When orthorhombic Nb₂O₅ (Pbam) (+1.5% biaxial strain parallel to (010), zero out-of-plane strain) is calculated with DFT (PBE), the computed energy band gap is 2.35 eV. Experiment gives unstrained Nb2O5 (amorphous) a band gap of 3.4 eV.